Calculated properties

formula  space group  system  functional  remark  m_e* [m_e]  measured
cubic Ag1 Br4 Rb3  Pm3̄m  -  DFT-PBE  -  0.34  -
cubic Te1 Zn1  F4̄3m  -1.5% biaxial strain in the (110) plane  DFT-PBEsol  -  0.09  unstrained Te1 Zn1 (F-43m): electron mass 0.124 m_e (conduction band edge)
trigonal Al2 As1 B1 P2  P3m1  -  WC  -  0.34  -
tetragonal Hg1 Na2 O2  I4/mmm  -4.5% biaxial strain in the (001) plane  PBE+D3(BJ)  -  0.59  -
cubic F6 Na1 Sb1  Fm3̄m  +3% uniaxial strain along [111], other dimensions held  DFT (LDA)  -  0.84  -
rock-salt LiI  -  +1.5% biaxial strain in the (001) plane  DFT (LDA)  -  0.58  -
antifluorite Na₂Se  -  -  GLLB-SC  -  0.31  -
trigonal La2 O2 Se1  P3̄m1  +2.25% uniaxial strain along [0001]  BLYP  -  0.88  -
cubic BAs  F4̄3m  -  MS2  -  0.30  -
B3 AlAs  -  +1% uniaxial strain along [001], other dimensions held  DFT-r2SCAN  -  0.32  unstrained AlAs (zinc blende, F-43m): electron mass 0.71 m_e (density-of-states)
fluorite CeO₂  -  +1% uniaxial strain along [111]  LAK  doubtful  3.62  -
cubic K₂SiF₆  -  -  DFT-PBEsol  -  0.56  -